Q: What does r2SCAN give for In2Ga2P3Bi in Cmm2?
A: The ρ is 5.443 g/cm^3, the average nearest-neighbour interatomic distance is 2.489 Å, the cell parameter a is 8.247 Å, the length of lattice vector b is 8.362 Å, the c lattice constant is 5.937 Å and the average Bi-site bond length (4 nearest neighbors) is 2.711 Å.